First-principles data

r2SCAN gives scheelite ScVO₄ (-0.75% biaxial strain in the (001) plane) a strain energy of 1.328 meV atom⁻¹ and a mean biaxial stress (tension positive) of -2.751 GPa.
PBEsol gives rhombohedral Na₃WO₃F₃ in R3, No. 146 (+1.2% uniaxial strain along [0001]) a strain energy of 0.319 meV atom⁻¹ and a uniaxial stress σ (positive in tension) of 0.638 GPa.
PBEsol gives tetragonal MgCd₂HgSe₄ in I4̄2m, No. 121 (+2.4% biaxial strain in the (001) plane) a strain energy of 3.917 meV atom⁻¹ and a mean biaxial stress (tension positive) of 0.928 GPa.
PET-OMat-S (machine-learned potential) predicts that rhombohedral Mg₂Zn₃S₃Te₂ in R3m, No. 160 (+2% uniaxial strain along [1-100]) has a strain energy of 1.866 meV atom⁻¹ and a uniaxial stress σ (positive in tension) of 1.214 GPa.
PBEsol predicts that cubic K₂YO₆I in Fm3̄m, No. 225 (+2% biaxial strain in the (001) plane) has a strain energy of 9.291 meV atom⁻¹ and a mean biaxial stress (tension positive) of 5.323 GPa.
LDA gives wurtzite GaAs in P63mc (-1.5% biaxial strain in the (11-20) plane) a strain energy of 5.053 meV atom⁻¹ and a mean biaxial stress (tension positive) of -2.483 GPa.
r2SCAN predicts that InGa3As3N in Pm (+2.4% uniaxial strain along [001]) has a strain energy of 4.650 meV atom⁻¹ and a uniaxial stress σ (positive in tension) of 3.002 GPa.
SevenNet-0 (machine-learned potential) predicts that tetragonal BaPb₃O₄ in I4mm, No. 107 (+0.75% uniaxial strain along [100]) has a strain energy of 0.309 meV atom⁻¹ and a uniaxial stress σ (positive in tension) of 0.621 GPa.
SevenNet-0 (machine-learned potential) gives orthorhombic ZrGeO₄ in Cmmm, No. 65 (+1.6% biaxial strain in the (010) plane) a strain energy of 9.638 meV atom⁻¹ and a mean biaxial stress (tension positive) of 8.121 GPa.
PBEsol+D3 gives BSi2As in I-42d (+1.5% biaxial strain in the (001) plane) a strain energy of 4.680 meV atom⁻¹ and a mean biaxial stress (tension positive) of 3.029 GPa.
PET-OMAD-S (machine-learned potential) predicts that BeZnTe2 in P-4m2 (-0.75% uniaxial strain along [001]) has a strain energy of 0.242 meV atom⁻¹ and a uniaxial stress σ (positive in tension) of -0.416 GPa.
r²SCAN+SOC gives rhombohedral In₄As₃Sb in R3m, No. 160 (-0.5% biaxial strain in the (0001) plane) a strain energy of 0.526 meV atom⁻¹ and a mean biaxial stress (tension positive) of -0.564 GPa.
PBEsol predicts that rhombohedral Mg₂SeTe in R3m, No. 160 (-3.6% biaxial strain in the (0001) plane) has a strain energy of 17.78 meV atom⁻¹ and a mean biaxial stress (tension positive) of -2.742 GPa.
r²SCAN+D3(BJ)-ATM gives tetragonal AlP in P4₂/mnm, No. 136 (+1.5% biaxial strain in the (100) plane) a strain energy of 3.851 meV atom⁻¹ and a mean biaxial stress (tension positive) of 2.031 GPa.
r2SCAN predicts that orthorhombic CsO in Cmce, No. 64 (+2.25% uniaxial strain along [010]) has a strain energy of 1.245 meV atom⁻¹ and a uniaxial stress σ (positive in tension) of 0.669 GPa.
r2SCAN predicts that orthorhombic SrO₂ in Cmcm, No. 63 (-2% uniaxial strain along [100]) has a strain energy of 0.229 meV atom⁻¹ and a uniaxial stress σ (positive in tension) of -0.207 GPa.
r²SCAN+rVV10 gives 2H-YCuO₂ in P6₃/mmc, No. 194 (+1% biaxial strain in the (0001) plane, other dimensions held) a strain energy of 2.459 meV atom⁻¹ and a mean biaxial stress (tension positive) of 2.543 GPa.
SevenNet-0 (machine-learned potential) predicts that tetragonal Ti₂W in I4/mmm, No. 139 (+3% biaxial strain in the (001) plane) has a strain energy of 14.84 meV atom⁻¹ and a mean biaxial stress (tension positive) of 4.719 GPa.
r2SCAN gives delafossite AgInO₂ in R3̄m, No. 166 (-1.6% biaxial strain in the (11-20) plane) a strain energy of 6.774 meV atom⁻¹ and a mean biaxial stress (tension positive) of -4.387 GPa.
PBEsol predicts that tetragonal SrNbNO₂ in P4mm, No. 99 (+3% shear strain between [100] and [001]) has a strain energy of 2.661 meV atom⁻¹ and a shearing stress of 2.096 GPa.
PET-OMat-S (machine-learned potential) predicts that hexagonal Cr₃N in P6₃22, No. 182 (-4.5% biaxial strain in the (0001) plane, other dimensions held) has a strain energy of 87.65 meV atom⁻¹ and a mean biaxial stress (tension positive) of -35.82 GPa.
LDA gives tetragonal MgZn₂S₂Se in I4̄m2, No. 119 (+2.25% shear strain between [110] and [001]) a strain energy of 1.077 meV atom⁻¹ and a shearing stress of 0.747 GPa.
r2SCAN predicts that InAlBP3 in Cm (-1.2% uniaxial strain along [010]) has a strain energy of 1.272 meV atom⁻¹ and a uniaxial stress σ (positive in tension) of -1.792 GPa.
PBEsol predicts that triclinic NaAgHgGeSSe₃ in P1, No. 1 (-1% biaxial strain in the (010) plane) has a strain energy of 0.381 meV atom⁻¹ and a mean biaxial stress (tension positive) of -0.204 GPa.
LDA gives monoclinic In₃GaP₃As in Pm, No. 6 (-0.75% biaxial strain in the (001) plane) a strain energy of 1.270 meV atom⁻¹ and a mean biaxial stress (tension positive) of -1.059 GPa.
LDA predicts that CsKZrF6 in P312 (-4.5% biaxial strain in the (10-10) plane, other dimensions held) has a strain energy of 13.15 meV atom⁻¹ and a mean biaxial stress (tension positive) of -2.376 GPa.
r2SCAN gives rhombohedral InGaAl₃N₅ in R3m, No. 160 (-1.5% biaxial strain in the (0001) plane) a strain energy of 7.543 meV atom⁻¹ and a mean biaxial stress (tension positive) of -6.855 GPa.
rev-vdW-DF2 predicts that tetragonal SnGeO₂ in P4/nmm, No. 129 (+2% uniaxial strain along [100], other dimensions held) has a strain energy of 1.993 meV atom⁻¹ and a uniaxial stress σ (positive in tension) of 1.840 GPa.
r2SCAN predicts that monoclinic Pb₂Sn₂Se₂TeS in Cm, No. 8 (+1.6% uniaxial strain along [010], other dimensions held) has a strain energy of 1.748 meV atom⁻¹ and a uniaxial stress σ (positive in tension) of 1.180 GPa.
r2SCAN predicts that Cs3Au3P2 in R-3m (+2.25% uniaxial strain along [11-20], other dimensions held) has a strain energy of 1.375 meV atom⁻¹ and a uniaxial stress σ (positive in tension) of 0.582 GPa.
MACE-MPA-0+D3(BJ) (machine-learned potential) gives monoclinic In₂SeS in Cm, No. 8 (+1% uniaxial strain along [010]) a strain energy of 0.432 meV atom⁻¹ and a uniaxial stress σ (positive in tension) of 0.552 GPa.
PBEsol gives trigonal Ga₂PAs in P3m1, No. 156 (+1% biaxial strain in the (0001) plane, other dimensions held) a strain energy of 2.086 meV atom⁻¹ and a mean biaxial stress (tension positive) of 1.859 GPa.